crystal & symmetry & functional & result \\
\hline
Na$_{2}$MnGeO$_{4}$ & Pc, #7 & r2SCAN+U and HSE06 & largest longitudinal component of the piezoelectric stress tensor in any direction 0.90 C m⁻²; maximum longitudinal piezoelectric strain coefficient 17.7 pC/N; maximum shear piezoelectric coefficient d 24.7 pC/N; hydrostatic d coefficient magnitude 2.6 pC/N; max. longitudinal piezo voltage constant g 226 mV m/N; maximum thickness-mode electromechanical coupling coefficient k_t² 12.7 % \\
FeSi4As4 & P1 & r²SCAN & largest longitudinal component of the piezoelectric stress tensor in any direction 0.21 C m⁻²; maximum longitudinal piezoelectric strain coefficient 1.5 pC/N; maximum shear piezoelectric coefficient d 3.0 pC/N; hydrostatic d coefficient magnitude 0.5 pC/N; max. longitudinal piezo voltage constant g 8.3 mV m/N; maximum thickness-mode electromechanical coupling coefficient k_t² 0.1 % \\
AgMgGaTe$_{3}$ & Cm, #8 & r2SCAN+rVV10 and r2SCAN & largest longitudinal component of the piezoelectric stress tensor in any direction 0.11 C m⁻²; maximum longitudinal piezoelectric strain coefficient 2.9 pC/N; maximum shear piezoelectric coefficient d 7.0 pC/N; hydrostatic d coefficient magnitude 0.4 pC/N; max. longitudinal piezo voltage constant g 31.9 mV m/N; maximum thickness-mode electromechanical coupling coefficient k_t² 0.2 % \\
AgIn$_{5}$Se$_{8}$ & P-42m, #111 & r2SCAN+rVV10 and r2SCAN & largest longitudinal component of the piezoelectric stress tensor in any direction 0.30 C m⁻²; maximum longitudinal piezoelectric strain coefficient 6.8 pC/N; maximum shear piezoelectric coefficient d 12.8 pC/N; hydrostatic d coefficient magnitude 0.0 pC/N; max. longitudinal piezo voltage constant g 66.8 mV m/N; maximum thickness-mode electromechanical coupling coefficient k_t² 1.4 % \\
CrAsS & P2$_{1}$3, #198 & r2SCAN and HSE06 & largest longitudinal component of the piezoelectric stress tensor in any direction 0.14 C m⁻²; maximum longitudinal piezoelectric strain coefficient 1.2 pC/N; maximum shear piezoelectric coefficient d 2.1 pC/N; hydrostatic d coefficient magnitude 0.0 pC/N; max. longitudinal piezo voltage constant g 10.2 mV m/N; maximum thickness-mode electromechanical coupling coefficient k_t² 0.1 % \\
ZnGa$_{2}$Te$_{2}$Se$_{2}$ & C2, #5 & r2SCAN+rVV10 and r2SCAN & largest longitudinal component of the piezoelectric stress tensor in any direction 0.12 C m⁻²; maximum longitudinal piezoelectric strain coefficient 1.9 pC/N; maximum shear piezoelectric coefficient d 3.7 pC/N; hydrostatic d coefficient magnitude 0.2 pC/N; max. longitudinal piezo voltage constant g 19.0 mV m/N; maximum thickness-mode electromechanical coupling coefficient k_t² 0.2 % \\
MgZn$_{2}$O$_{3}$ & Cc, #9 & r²SCAN & largest longitudinal component of the piezoelectric stress tensor in any direction 0.94 C m⁻²; maximum longitudinal piezoelectric strain coefficient 6.5 pC/N; maximum shear piezoelectric coefficient d 11.2 pC/N; hydrostatic d coefficient magnitude 0.1 pC/N; max. longitudinal piezo voltage constant g 85.3 mV m/N; maximum thickness-mode electromechanical coupling coefficient k_t² 5.3 % \\
Gd$_{2}$MoO$_{6}$ & I-42m, #121 & r2SCAN and HSE06 & largest longitudinal component of the piezoelectric stress tensor in any direction 0.66 C m⁻²; hydrostatic d coefficient magnitude 0.0 pC/N; max. longitudinal piezo voltage constant g 175 mV m/N; maximum thickness-mode electromechanical coupling coefficient k_t² 2.2 %; highest transverse thin-film piezoelectric coefficient e$_{31}$,f 1.48 C m⁻² \\
Cu2FeGeSe4 & I-42m & r2SCAN and PBEsol+U & largest longitudinal component of the piezoelectric stress tensor in any direction 0.10 C m⁻²; maximum longitudinal piezoelectric strain coefficient 1.4 pC/N; maximum shear piezoelectric coefficient d 3.5 pC/N; hydrostatic d coefficient magnitude 0.0 pC/N; max. longitudinal piezo voltage constant g 9.9 mV m/N; maximum thickness-mode electromechanical coupling coefficient k_t² 0.1 % \\
Zn$_{4}$MnS$_{5}$ & P3m1, #156 & r2SCAN and HSE06 & largest longitudinal component of the piezoelectric stress tensor in any direction 0.17 C m⁻²; maximum longitudinal piezoelectric strain coefficient 2.2 pC/N; maximum shear piezoelectric coefficient d 4.7 pC/N; hydrostatic d coefficient magnitude 0.6 pC/N; max. longitudinal piezo voltage constant g 30.6 mV m/N; maximum thickness-mode electromechanical coupling coefficient k_t² 0.3 % \\
ordered Mg$_{0.5}$Zn$_{0.5}$Te & R3m, #160 & r2SCAN+rVV10 and r2SCAN & largest longitudinal component of the piezoelectric stress tensor in any direction 0.06 C m⁻²; maximum longitudinal piezoelectric strain coefficient 1.3 pC/N; maximum shear piezoelectric coefficient d 3.2 pC/N; hydrostatic d coefficient magnitude 0.3 pC/N; max. longitudinal piezo voltage constant g 16.8 mV m/N; maximum thickness-mode electromechanical coupling coefficient k_t² 0.1 % \\
CdZnSe2 & Pmn21 & r2SCAN+rVV10 and r2SCAN & largest longitudinal component of the piezoelectric stress tensor in any direction 0.27 C m⁻²; maximum longitudinal piezoelectric strain coefficient 4.6 pC/N; maximum shear piezoelectric coefficient d 7.1 pC/N; hydrostatic d coefficient magnitude 0.0 pC/N; max. longitudinal piezo voltage constant g 51.6 mV m/N; maximum thickness-mode electromechanical coupling coefficient k_t² 0.8 % \\